First-principles data

When Ti2FeO6 (No. 136) is calculated with r2SCAN+U, the volume is 10.4 Å³ per atom.
We ran r2SCAN+rVV10 on NbCs3TeS3 (No. 6) and found that its volume is 38.1 Å³ per atom.
We ran r2SCAN+rVV10 on Al13ScAs14 (No. 146) and found that its volume is 23.1 Å³ per atom.
When Y7As3Se6 (No. 162) is calculated with r2SCAN meta-GGA, the volume is 27.4 Å³ per atom.
We ran r2SCAN+rVV10 on TaInS2 (No. 187) and found that its volume is 20.5 Å³ per atom.
We ran r2SCAN meta-GGA on RuRe4C3 (No. 187) and found that its volume is 11.1 Å³ per atom.
When kesterite ZnCu2SiTe4 is calculated with r2SCAN+rVV10, the volume is 26.2 Å³ per atom.
We ran r2SCAN meta-GGA on DyRh2Ge2 (I4/mmm) and found that its volume is 17.3 Å³ per atom.
We ran GGA-PBEsol on Ti2WNi (Fm-3m) and found that its volume is 14.2 Å³ per atom.
We ran r2SCAN meta-GGA on MgTiON (P4/nmm) and found that its volume is 9.5 Å³ per atom.
When Sr8NiFe6RhO24 (P4/mmm) is calculated with r2SCAN meta-GGA, the volume is 11.3 Å³ per atom.
When 2H-strontium nickelate is calculated with r2SCAN+U, the volume is 11.9 Å³ per atom.